Computed values

RbLi2BiBr3Cl3 (P1), -0.5% biaxial strain in the (100) plane / hybrid DFT (HSE06) / computed electronic band gap 4.50 eV
Sr2Bi2O7 (No. 74), (010) biaxial strain, ε = +0.5% / hybrid DFT (HSE06) / lattice constant a 7.813 angstrom / cell length b 10.73 angstrom / lattice constant c 7.910 angstrom / density ρ 7.060 g/cm3 / average nearest-neighbour interatomic distance 2.143 angstrom / smallest first-neighbour distance of strontium 2.409 angstrom